First-principles data

According to HSE06, the (10-11) surface plane of hexagonal Gd2O2S in P-3m1, #164 (d_slab = 11.8 Å) has a largest local spin magnetic moment μ_spin of 6.933 μ_B. According to HSE06, the (010) surface plane of AgMnBr3 in C2/m, #12 (d_slab = 12.2 Å) (remark: doubtful: the result may have an error that comes from the set-up or the analysis) has a largest local spin magnetic moment μ_spin of 4.668 μ_B.